Computed values

formula, symmetry, functional, result
ThCeK2Se4, P2/m, r²SCAN+rVV10, states at Fermi level with spin-orbit coupling 0.65 per eV per atom
BiSnNb6, Pm-3, r²SCAN, states at Fermi level with spin-orbit coupling 1.13 per eV per atom
Al11Ta4Ti9, Cmmm, r²SCAN, states at Fermi level with spin-orbit coupling 0.53 per eV per atom; cohesive energy with spin-orbit coupling 4.98 eV/atom
BaIr2Ge2, Fddd, r²SCAN, states at Fermi level with spin-orbit coupling 0.44 per eV per atom
Pt5Co, C2/m, r²SCAN, states at Fermi level with spin-orbit coupling 0.98 per eV per atom; cohesive energy with spin-orbit coupling 5.12 eV/atom
Ga2AuBaGe, I-4m2, r²SCAN, states at Fermi level with spin-orbit coupling 0.37 per eV per atom
HfMnAu4, P4/mmm, r²SCAN, states at Fermi level with spin-orbit coupling 0.32 per eV per atom
BaPtZnIn2, P4/nmm, r²SCAN, states at Fermi level with spin-orbit coupling 0.58 per eV per atom
Au2YLa2, P4/mbm, r²SCAN, states at Fermi level with spin-orbit coupling 0.98 per eV per atom
AuSr2Sb2, C2/m, r²SCAN+rVV10, states at Fermi level with spin-orbit coupling 0.07 per eV per atom
PtGeBi, P213, r²SCAN, states at Fermi level with spin-orbit coupling 0.52 per eV per atom
In5Sn3, P4/mmm, r²SCAN, states at Fermi level with spin-orbit coupling 0.46 per eV per atom
Au3Ca5, I4/mcm, r²SCAN, states at Fermi level with spin-orbit coupling 0.57 per eV per atom
Au6PdMg, P-6m2, r²SCAN, states at Fermi level with spin-orbit coupling 0.36 per eV per atom
Pd3MnHf8, P4/mmm, r²SCAN, states at Fermi level with spin-orbit coupling 0.69 per eV per atom
Y3IrAl3SnGe, P-6, r²SCAN, states at Fermi level with spin-orbit coupling 0.24 per eV per atom
Ru3ThY2, P-3m1, r²SCAN, states at Fermi level with spin-orbit coupling 0.47 per eV per atom
Ta2WFe, Fm-3m, r²SCAN, states at Fermi level with spin-orbit coupling 0.61 per eV per atom; cohesive energy with spin-orbit coupling 6.82 eV/atom
Bi3GaPd12, P4/mmm, r²SCAN, states at Fermi level with spin-orbit coupling 0.46 per eV per atom
ReFrCl6, C2/c, r²SCAN+rVV10, states at Fermi level with spin-orbit coupling 0.40 per eV per atom
Sn6Pt2Pd, P-3m1, r²SCAN, states at Fermi level with spin-orbit coupling 0.30 per eV per atom
Ir9Ta2Sc, P4/mmm, r²SCAN, states at Fermi level with spin-orbit coupling 0.54 per eV per atom; cohesive energy with spin-orbit coupling 7.11 eV/atom
Cr3WB4, Imm2, r²SCAN, states at Fermi level with spin-orbit coupling 0.34 per eV per atom; cohesive energy with spin-orbit coupling 5.75 eV/atom
ZrAgTlTeSeS, P21/m, r²SCAN+rVV10, states at Fermi level with spin-orbit coupling 0.04 per eV per atom